Mo(110)-(2×1)-O (θ = 1/2, 3-fold hollow sites), surface O atom (bonded to 3 Mo, and to Ga of the adsorbate; 0.1 Å above the adsorbate-free surface's top heavy atom) beside intact adsorbed GaEt3, coverage 0.89 per nm² | r²SCAN on r²SCAN+rVV10 geometries (remark: at best metastable, as a reacted form is lower) | Q<sub>Bader</sub> of O (ground state) -1.17 e | final-state Bader charge of O, including the core-hole charge -0.80 e
alpha-Al2O3 (R-3c), C on Al's site, charge +1 | DFT (r2SCAN) | average net Bader charge of 3 oxygen atoms at a distance of 1.3 Å from the defect centre -1.38 e | average net Bader charge of 3 oxygen atoms at a distance of 2.7 Å from the defect centre -1.67 e | average net Bader charge of 3 oxygen atoms at a distance of 2.8 Å from the defect centre -1.64 e | average net Bader charge of 3 aluminum atoms at a distance of 2.9 Å from the defect centre 2.51 e | average net Bader charge of 2 aluminum atoms at a distance of 3.1 Å from the defect centre 2.50 e | average net Bader charge of 2 oxygen atoms at a distance of 3.1 Å from the defect centre -1.67 e
α-cristobalite SiO2(101) with 4.9 single silanols per nm², surface O atom (bonded to Si, and to Hf of the adsorbate; 0.3 Å below the adsorbate-free surface's top heavy atom) beside the adsorbed product of the step O-Hf(NEtMe)3* + tBuOH → O-Hf(NEtMe)2(OtBu)* + HNEtMe (earlier: Hf(NEtMe)4 binds at O-H and loses NEtMe as HNEtMe), coverage 0.61 per nm² | r²SCAN on r²SCAN+rVV10 geometries (remark: the product may have lower forms) | Q<sub>Bader</sub> of O (ground state) -1.48 e | final-state Bader charge of O, including the core-hole charge -0.84 e
ZrHfO<sub>4</sub> (Pc, no. 7), H at an interstitial site neighboring F incorporated on the O sublattice (H<sub>i</sub>–F<sub>O</sub>), polar orthorhombic phase, Hf and Zr in alternate (001) planes, charge -2, on the O site with 2 Zr at 2.04 to 2.16 Å and 1 Hf at 2.13 Å | DFT (r2SCAN) | q<sub>Bader</sub>(O) for one atom 3.3 Å from the defect center -1.32 e | q<sub>Bader</sub>(O) for one atom 3.4 Å from the defect center -1.30 e | q<sub>Bader</sub>(O) for one atom 3.6 Å from the defect center -1.32 e | q<sub>Bader</sub>(Hf) for one atom 4.1 Å from the defect center 2.39 e | q<sub>Bader</sub>(O) for one atom 4.8 Å from the defect center -1.34 e | q<sub>Bader</sub>(O) for one atom 5.0 Å from the defect center -1.34 e
hydroxylated monoclinic HfO2(-111), with 2.3 terminal OH and 2.3 bridging OH per nm², surface O atom (bonded to 3 Hf, and to Si of the adsorbate; 1.1 Å below the adsorbate-free surface's top heavy atom) beside the adsorbed product of the step O-H* + SiCl4 → O-SiCl3* + HCl, coverage 0.76 per nm² | r²SCAN on r²SCAN+rVV10 geometries (remark: the product may have lower forms) | Q<sub>Bader</sub> of O (ground state) -1.49 e | final-state Bader charge of O, including the core-hole charge -0.90 e
bare a-InGaZnO<sub>4</sub>, surface O atom (bonded to Ga, Zn and In, and to Zn of the adsorbate; 1.9 Å below the adsorbate-free surface's top heavy atom) beside intact adsorbed ZnCl2, coverage 0.86 per nm² | r²SCAN on r²SCAN+rVV10 geometries (remark: one small patch, and a learned potential made the glass) | Q<sub>Bader</sub> of O (ground state) -1.29 e | final-state Bader charge of O, including the core-hole charge -0.81 e
bare Co(0001), O atom (in C5O5W; bonded to C; one of 3 alike) of reacted W(CO)6 (split into C5O5W (on Co) and CO (on Co)), coverage 1.19 per nm² | r²SCAN on r²SCAN+rVV10 geometries (remark: other products may be lower) | Q<sub>Bader</sub> of O (ground state) -1.12 e | final-state Bader charge of O, including the core-hole charge -0.73 e | core-hole-induced increase in the adsorbate's Bader electron count (overestimates CT) 0.91 | range of initial-state O 1s core-level shifts among like atoms (max − min) 0.28 eV
uncovered (111) face of iridium, O atom (bonded to C, and to 2 Ir of the surface) of intact adsorbed HCHO, coverage 0.98 per nm² | r²SCAN on r²SCAN+rVV10 geometries (remark: at best metastable, as a reacted form is lower) | Q<sub>Bader</sub> of O (ground state) -0.94 e | final-state Bader charge of O, including the core-hole charge -0.68 e | core-hole-induced increase in the adsorbate's Bader electron count (overestimates CT) 0.77
AlTiN<sub>2</sub> (I4<sub>1</sub>/amd, no. 141), O at a vacancy trap on the Al sublattice, O next to 2 Al and 3 Ti and 1 N, host N displaced off the lattice sites | DFT (r2SCAN) | Bader charge on O -1.53 e | volume of the O atom's Bader basin 10.7 Å^3
c-In<sub>2</sub>O<sub>3</sub>, F at an interstitial site neighboring Ga incorporated on the In sublattice (F<sub>i</sub>–Ga<sub>In</sub>), charge -1, on the In site with 6 O at 2.18 Å | DFT (r2SCAN) | q<sub>Bader</sub>(O) for one atom 3.2 Å from the defect center -1.29 e | q<sub>Bader</sub>(O) for one atom 3.4 Å from the defect center -1.29 e | q<sub>Bader</sub>(In) for one atom 3.4 Å from the defect center 1.97 e | q<sub>Bader</sub>(O) for one atom 3.7 Å from the defect center -1.28 e | average net Bader charge of 2 oxygen atoms at a distance of 4.0 Å from the defect centre -1.29 e | q<sub>Bader</sub>(In) for one atom 4.3 Å from the defect center 1.98 e
beta-Ga<sub>2</sub>O<sub>3</sub> (C2/m, no. 12), O vacancy (VO), charge +2, on the Ga site with 4 O at 1.84 to 1.87 Å and the O site with 4 Ga at 1.87 to 2.08 Å | DFT (r2SCAN) | average net Bader charge of 2 oxygen atoms at a distance of 3.8 Å from the defect centre -1.30 e | average net Bader charge of 3 oxygen atoms at a distance of 3.9 Å from the defect centre -1.29 e | q<sub>Bader</sub>(Ga) for one atom 4.1 Å from the defect center 1.90 e
Si<sub>2</sub>N<sub>2</sub>O (Cmc2<sub>1</sub>, no. 36), O-on-N antisite defect (ON), charge -1, atom: O with 2 Si at 1.59 to 1.70 Å, part of the defect | DFT (r2SCAN) (remark: the vacancy's electrons may be shared out unevenly) | QTAIM atomic charge of O in the ground state -1.65 e | defect-induced change in the Bader charge on oxygen -0.01 e